Ag2Au4Sn (Cmmm); DFT-r2SCAN; Ag-4d N(E_F) per eV per Ag atom: 0.054; Au-5d N(E_F) per eV per Au atom: 0.12; Sn-5s N(E_F) per eV per Sn atom: 0.14; Sn-5p N(E_F) per eV per Sn atom: 0.57